Calculated properties

orthorhombic Al2W2S7O in No. 44 by PET-OMAD-S (machine-learned potential) -> volume 17.2 Å3/atom
orthorhombic Co2TaB2 in No. 69 by HSE06 -> calculated energy gap 0.00 eV
B3N2P in I-4m2, at 20 GPa by DD-RSH-CAM -> calculated min. direct gap 2.577 eV
tetragonal CoSrSi6 in No. 123 by r²SCAN -> volumetric mass density 4.015 g/cm^3, mean distance to the closest neighbouring atom 2.511 Å, lattice parameter a 4.240 Å, length of lattice vector c 7.250 Å, average Si-site bond length (first coordination sphere) 2.629 Å
monoclinic AlZn2V in No. 12 by PBEsol+DMFT -> largest paramagnetic-state d-shell local moment at long times 0.303 μB, largest unscreened (instantaneous) d-shell local moment 1.952 μB, quasiparticle mass renormalisation 1.349
monoclinic Nb2Sn2O7 in No. 12 by MACE-MPA-0 (machine-learned potential) -> volume 15.0 Å3/atom
rhombohedral ordered Sc0.5In0.125Al0.375N in No. 160 by HSE06 -> enthalpy of formation -1.42 eV per atom
orthorhombic Ga2AlZn3Y6 in No. 71, +1.2% uniaxial strain along [001] by r²SCAN (remark: without LO-TO splitting) -> highest Γ-point phonon frequency 259 1/cm
rhombohedral AlCdPSe in No. 160 by GAM -> bulk elastic modulus 57 GPa
rhombohedral BiK2LiI6 in No. 146 by PBEsol -> elastic stiffness coefficient c33 16.43 GPa, elastic stiffness coefficient c44 4.32 GPa, νH 0.377, vL (polycrystal) 2.126 km/s, speed of sound (shear waves, polycrystal) 0.944 km/s, θD from the mean sound velocity 92.73 K
NaLi3B2F10 in C2/m, +1% biaxial strain in the (001) plane, other dimensions held by r²SCAN -> lowest zone-centre optic mode frequency (negative when imaginary) 44.41 1/cm
monoclinic potassium nitrite (KNO2) in No. 8 by HSE06 -> enthalpy of formation -0.93 eV per atom [expt.: formation enthalpy = -370.2 kJ/mol (monoclinic, 298 K)]
RbScS2 in R-3m, on the lattice of RbYS2 by LDA -> calculated energy gap 1.78 eV
trigonal InSrSiH in No. 156 by RPA@r2SCAN -> enthalpy of formation -0.34 eV per atom
stannite InMn2CuSe4, -2.25% biaxial strain in the (001) plane by r²SCAN -> magnetic moment 0.00 Bohr magnetons per atom
orthorhombic PdCaO3 in No. 63 by PET-OMAD-S (machine-learned potential) -> volume 11.1 Å3/atom
Ti2CuSn in P4/mmm by RPA@r2SCAN -> enthalpy of formation -0.28 eV per atom
cubic PdSr2 in No. 225 by MACE-MPA-0 (machine-learned potential) -> vL (polycrystal) 2.897 km/s, speed of sound (shear waves, polycrystal) 1.436 km/s, θD from the mean sound velocity 145.5 K
cubic Zr3ScC in No. 221 by PBEsol -> polarization-averaged intraband plasma energy 3.610 eV, orientation-averaged ρλ product 12.31 10⁻¹⁶ Ω m², νH 0.278, vL (polycrystal) 6.092 km/s, speed of sound (shear waves, polycrystal) 3.380 km/s, θD from the mean sound velocity 417.9 K
trigonal In5AlAs6 in No. 162 by PET-OMAD-S (machine-learned potential) -> volume 22.3 Å3/atom
triclinic Mg6SO3Se2 in No. 1, +2% biaxial strain in the (100) plane by r²SCAN -> d_max from Mg to its first coordination shell 2.241 Å, perpendicular strain ε⊥ along the (100) normal -1.370 %
cubic Pt3CoSi8 in No. 221 by HSE06 -> bulk elastic modulus 180 GPa
orthorhombic ordered Cd0.5Mg0.5Se0.5Te0.5 in No. 24 by r²SCAN -> volumetric mass density 4.619 g/cm^3, mean distance to the closest neighbouring atom 2.666 Å, lattice parameter a 6.274 Å, cell length b 6.280 Å, length of lattice vector c 12.53 Å, avg. NN distance at the Mg site (4 neighbors) 2.685 Å
trigonal AlIn5P4Sb2 in No. 156 by PBEsol -> elastic stiffness coefficient c44 22.88 GPa, νH 0.303, estimated Vickers hardness (empirical correlation) 3.941 GPa, vL (polycrystal) 4.344 km/s, speed of sound (shear waves, polycrystal) 2.308 km/s, θD from the mean sound velocity 254.8 K